Formula & Space group & System & Functional & Remark & Density of states N(E) averaged over approximately E$_F$ ± 0.2 eV [states/eV per atom] \\
\hline
Mg$_3$Zn$_2$In & - & (110)-oriented film, ~9 Å thick, indexed on the ordered crystal's axes & HSE & doubtful & 0.411 \\
VCr$_8$ (110) surface & I4/mmm, #139 & film thickness 12.0 Å & HSE & - & 0.546 \\